Simulation summary

compound, space group, system, method, remark, electron effective mass m* [m₀]
alpha-GeSe, Pnma, -0.75% uniaxial strain along [010], LDA, doubtful, 0.24
Cd2Pb2S3Te, Amm2, -, SG4, -, 0.36
Sr2MoO5, I4mm, on the lattice of Ba2MoO5, AM05, -, 6.36
Pb2TiSnO6, Fm-3m, -, r2SCAN, -, 0.30
Li5PTe, P4/mmm, -, HSE06, -, 0.40
chalcopyrite silver aluminum telluride, -, -, HSE06, -, 0.14
Se3Sn4Te, -, 2D sheet, r2SCAN, -, 0.19
Mg2SiO4 (magnesium orthosilicate), P-3m1, -, PBEsol+D3(BJ), -, 0.40
BGaIn2NP3, P1, "biaxial ε∥ = +1%, (010) plane", PBEsol, doubtful: the gap is so narrow that the bands may be inverted, 0.18
At2Cd, R-3m, -, r2SCAN+rVV10+SOC, -, 0.11
CuO8S2Sc, C2/m, -, TASK, doubtful, 2.68
AgGaS2 (silver gallium sulfide), P3m1, "ε_[11-20] = +1.5%, uniaxial", HISS, "doubtful: the cells may differ in a second way, such as a distortion that only some of them made, so their differences needn't come from the stated change", 0.43